Computed values

With r2SCAN meta-GGA, we obtain for tetragonal RuIrSi2 (110) (P4/mmm) (10.5-Å-thick slab) a surface energy of 0.55 J m⁻².
Calculations on orthorhombic VCo2NiSi2 (100) (Pmn21) (5.4-Å-thick slab) with MACE-MPA-0 (machine-learned potential) yield a surface energy of 2.35 J m⁻².
Calculations on orthorhombic Cr2PAs (100) (Pmn21) (9.3-Å-thick slab) with PET-OMat-S (machine-learned potential) yield a surface energy of 1.65 J m⁻².
Calculations on V2CAs MAX phase (11-20) (7.7-Å-thick slab) with r2SCAN meta-GGA yield a surface energy of 2.33 J m⁻².
With DFT (PBEsol), we obtain for the (001) surface of Ti2VC3 (Immm) (9.0 Å film) a surface energy of 3.77 J m⁻².
Calculations on orthorhombic CdAs (001) (Pbca) (4.1-Å-thick slab) with DFT (PBE) yield a surface energy of 0.34 J m⁻².
Calculations on the (11-20) surface of In2Al3P3As2 (R3m) (4.0 Å film) with revPBE+D3(BJ) (remark: doubtful: it includes the strain energy of another functional's geometry) yield a surface energy of 0.90 J m⁻².
With DFT (PBE), we obtain for the (001) surface of Al4GeO8 (C2/m) (22.8 Å film) a surface energy of 1.41 J m⁻².
With DFT (PBE), we obtain for orthorhombic WMoGeSi3 (010) (Amm2) (4.6-Å-thick slab) a surface energy of 2.00 J m⁻².
With r2SCAN meta-GGA, we obtain for cubic disilicon carbide (001) (Fd-3m) (8.1-Å-thick slab) a surface energy of 0.66 J m⁻².
With DFT (PBEsol), we obtain for monoclinic PtCu3 (100) (P2/m) (8.4-Å-thick slab) (remark: doubtful: it includes the strain energy of another functional's geometry) a surface energy of 2.49 J m⁻².
Experiment gives ZrO2 (monoclinic, P21/c) a mean surface energy of 1.9 J/m² (surface enthalpy, derived from calorimetric data). With rigid-ion Morse (force field), we obtain for monoclinic zirconium oxide (001) (5.3-Å-thick slab) a surface energy of 2.24 J m⁻².
Experiment gives NbC (Fm-3m) a mean surface energy of 2.35 J/m². With SevenNet-0 (machine-learned potential), we obtain for cubic niobium(IV) carbide (001) (4.4-Å-thick slab) a surface energy of 1.10 J m⁻².
Calculations on the (11-20) surface of NiPt (R-3m) (9.4 Å film) with SevenNet-0 (machine-learned potential) yield a surface energy of 1.98 J m⁻².
Calculations on trigonal Li3Sc2AlAs3I3 (10-10) (P31m) (6.0-Å-thick slab) with PET-OMat-S (machine-learned potential) yield a surface energy of 0.46 J m⁻².
With DFT-LDA, we obtain for LiNbO3-type lithium metatantalate (11-20) (7.8-Å-thick slab) (remark: doubtful: it includes the strain energy of another functional's geometry) a surface energy of 1.75 J m⁻².
With DFT-LDA, we obtain for a (110)-oriented surface of sinoite (disilicon dinitride oxide) (4.7-Å-thick slab) a surface energy of 2.07 J m⁻².
Calculations on tetragonal TiAu4 (110) (I4/m) (4.6-Å-thick slab) with EAM (force field) yield a surface energy of 1.15 J m⁻².
With DFT (PBE), we obtain for monoclinic Hf3Ti2N5 (100) (C2/m) (4.5-Å-thick slab) a surface energy of 2.41 J m⁻².
Calculations on orthorhombic HfTiGe2Si2 (110) (F222) (8.6-Å-thick slab) with optB88-vdW (remark: doubtful: it includes the strain energy of another functional's geometry) yield a surface energy of 1.96 J m⁻².
With DFT (PBE), we obtain for tetragonal Sn3Ge2 (100) (P4/mbm) (4.0-Å-thick slab) a surface energy of 0.34 J m⁻².
Calculations on orthorhombic TaV (100) (Cmmm) (9.6-Å-thick slab) with SCAN (remark: doubtful: it includes the strain energy of another functional's geometry) yield a surface energy of 2.55 J m⁻².
With PET-OMat-S (machine-learned potential), we obtain for cubic Ni2AuSn (110) (Fm-3m) (8.6-Å-thick slab) a surface energy of 1.01 J m⁻².
Calculations on the (110) surface of zinc-blende AlP (F-43m) (5.8 Å film) with PBE+D3(BJ) (remark: doubtful: it includes the strain energy of another functional's geometry) yield a surface energy of 1.21 J m⁻².
With SevenNet-l3i5 (machine-learned potential), we obtain for the (11-20) surface of ferroelectric LiNbO3 (R3c) (10.1 Å film) a surface energy of 0.91 J m⁻².
Calculations on orthorhombic InGaP2 (110) (Pmn21) (7.1-Å-thick slab) with r2SCAN meta-GGA yield a surface energy of 1.10 J m⁻².
Calculations on rhombohedral ScTiCN (11-20) (R3m) (7.8-Å-thick slab) with DFT (PBE) yield a surface energy of 2.81 J m⁻².
Calculations on monoclinic TaNbP2 (010) (Pc) (4.7-Å-thick slab) with DFT (PBEsol) yield a surface energy of 2.33 J m⁻².
Calculations on trigonal SbPbAsO6 (11-20) (P312) (7.8-Å-thick slab) with DFT (PBE) yield a surface energy of 0.74 J m⁻².
Calculations on rhombohedral CsRbH2 (11-20) (R-3m) (6.4-Å-thick slab) with PBE+D4 (remark: doubtful: it includes the strain energy of another functional's geometry) yield a surface energy of 0.32 J m⁻².
Calculations on a (11-20)-oriented surface of alpha-alane (aluminium hydride) (6.7-Å-thick slab) with revPBE+D3(BJ) (remark: doubtful: it includes the strain energy of another functional's geometry) yield a surface energy of 0.85 J m⁻².
Calculations on orthorhombic zinc orthosilicate (010) (Pbam) (9.4-Å-thick slab) with DFT (PBEsol) yield a surface energy of 0.99 J m⁻².